{"compound": "the aqueous cleavage of the Si-N bond of Si(NH2)(OH)2-NHSiH3 (a cluster model of silicon nitride) by water (helped by NH3)", "system": "3 further explicit waters, etchant at 1 mol/L, associative path", "method": "ωB97M-V/C-PCM//B3LYP-D4", "remark": "this method missed its lab check; the change with temperature is unreliable; ωB97M-V's Si-N barriers are far below those from measured etch rates", "lg(k/s⁻¹) per bond from Eyring theory at 80 °C and c(etchant) = 1 mol/L": 2.4}